Computed values

Compound; Space group; Theory; Energy of formation [eV/atom]
KHgCoCl5; C2/c; r²SCAN+U+rVV10; -1.2
AgCoIrO6; P-31c; r²SCAN+U; -0.7
Fr1 Te2 Yb1; No. 166; r²SCAN+rVV10; -1.4
Au2 Ba3 Ge4; No. 12; r2SCAN meta-GGA; -0.7
Au2 Pd3 Pt2; No. 2; r2SCAN meta-GGA; 0.0
I6 K1 Li2 Sc1; No. 146; r²SCAN+rVV10; -1.4
Li2 Nb1 S4 Tl1; No. 121; r2SCAN meta-GGA; -1.1
Ag6 Cl1 Lu1 O8; No. 225; r2SCAN meta-GGA; -0.8
Ga2 La5 Ru1; No. 55; r2SCAN meta-GGA; -0.5
Tb1 Zn12; No. 139; r2SCAN meta-GGA; -0.2
Am5 La1 N6; No. 12; r2SCAN meta-GGA; -1.3
Cr2 V1 W1; No. 216; r2SCAN meta-GGA; 0.1
Au3 Ba3 In1; No. 12; r2SCAN meta-GGA; -0.7
Al1 Mn1 Pd1 Pt1; No. 216; r2SCAN meta-GGA; -0.8
Ba4 Sb1 Se2; No. 141; r²SCAN+rVV10; -1.7
KPt6AgB2; P6/mmm; r2SCAN meta-GGA; -0.3
Hf3 Ni12 Ta1; No. 123; r2SCAN meta-GGA; -0.4
Al1 Sb5 Sn4; No. 160; r²SCAN+rVV10; 0.1
RbGeSbO5; Pna21; r2SCAN meta-GGA; -1.8
Cl7 Pu2 Rb1; No. 65; r²SCAN+U; -2.4
W2CrFe3; R-3m; r2SCAN meta-GGA; 0.2
Fe1 Ni2 O6 Pa1; No. 146; r²SCAN+U; -2.2
Sb1 Ta2 Ti1; No. 40; r2SCAN meta-GGA; -0.2
La6 P5; No. 12; r²SCAN+rVV10; -1.7
C10H2F4O2S; P-1; r²SCAN+rVV10; -0.4
YCrSi2; Cmcm; r2SCAN meta-GGA; -0.6
B1 Ca1 Ga2 Ni2; No. 123; r2SCAN meta-GGA; -0.4
Fe10 W2 Y1; No. 71; r2SCAN meta-GGA; 0.1
LaCuZnFeO6; Pc; r²SCAN+U; -1.8
Br6 In1 Pb1 Tl2; No. 146; r²SCAN+rVV10; -0.9
B3 Hf2; No. 63; r2SCAN meta-GGA; -1.0
Fr2DyAgCl6; Fm-3m; r²SCAN+rVV10; -2.2